First-principles data

ZrO2 (space group P42/nmc), +2% uniaxial strain along [001] by PW91 → strain energy 3.016 meV per atom, σ_uniaxial (tensile > 0) 4.451 GPa
InGa2AlO6 (space group Cm), +1% uniaxial strain along [010] by DFT-r2SCAN (remark: doubtful: it includes the strain energy of another functional's geometry) → strain energy 1.206 meV per atom
NRe3 (space group P-6m2, #187), (11-20) biaxial strain, ε∥ = +3%, ε⊥ = 0 by DFT-PBEsol → strain energy 65.09 meV per atom, mean in-plane normal stress in the tension-positive convention 26.82 GPa
MoS4W, atomically thin sheet, uniaxial strain of -2% parallel to the shortest primitive vector by GFN1-xTB (tight binding) → strain energy 3.864 meV per atom, in-plane uniaxial stress (+ tensile, − compressive) -2.106 N/m